DFT results

We ran transition-state theory on optB88-vdW//r2SCAN+rVV10 on the reaction [C4H10O3P]H* + Hf(OtBu)4 → [C4H10O3P]Hf(OtBu)3* + tBuOH (Hf(OtBu)4 = tetrakis(tert-butoxo)hafnium) at a full inhibitor layer of butylphosphonic acid (bound by BuPO3H2 → PC4H10O3* + ½ H2; 5.4 per nm²), less one molecule per cell, on clean (110) facet of W (cell footprint 1.48 nm², gas pressure set to 10 Pa) (remark: not checked against measurements; a product has no bond to the surface, and might desorb; the reference layer relaxed to a lower form; with estimated vibrations) and found that its log10[k_des(product) (s⁻¹)] at 250 °C is 10.3. When the reaction Ru(acac)(CO)2* + H2 → RuH(CO)2* + Hacac on β-Si3N4(0001) with 6.0 OH and 6.0 NH per nm², carrying the product of O-H* + Ru(acac)2(CO)2 → O-Ru(acac)(CO)2* + Hacac (cell footprint 1.50 nm², gas pressure set to 10 Pa) is calculated with transition-state theory on r2SCAN+rVV10 (remark: not checked against measurements; the precursor's own reaction is doubtful; the slab has a lower form), the log10[k_des(product) (s⁻¹)] at 250 °C is 6.5 and the log10 of the reaction probability per surface collision at 250 °C is -7.3. When the reaction F* + HfCl4 → Cl* + HfFCl3 on a-Al2O3 (F coverage: 7.2 nm⁻²) (cell footprint 1.11 nm², gas pressure set to 10 Pa) is calculated with transition-state theory on ωB97M-V//r2SCAN+rVV10 (remark: not checked against measurements; one patch of a glass that a learned potential made; other bonds change too; the slab has a lower form), the log10[k_des(product) (s⁻¹)] at 250 °C is 2.6. When the reaction O-H* + Ru(EtCp)2 → O-Ru(EtCp)* + EtCpH (Ru(EtCp)2 = bis(ethylcyclopentadienyl)ruthenium) at a full inhibitor layer of (3-aminopropyl)triethoxysilane (bound by APTES + H* → SiC7H18NO2* + C2H6O; 1.4 per nm²), less one molecule per cell, on amorphous SiO2 surface with an OH density of 4.1 nm⁻² (cell footprint 1.45 nm², gas pressure set to 10 Pa) is calculated with transition-state theory on ωB97M-V//r2SCAN+rVV10 (remark: not checked against measurements; one patch of a glass that a learned potential made; the slab has a lower form; with estimated vibrations), the log10[k_des(product) (s⁻¹)] at 250 °C is 7.1 and the log10 of the reaction probability per surface collision at 250 °C is -22.2.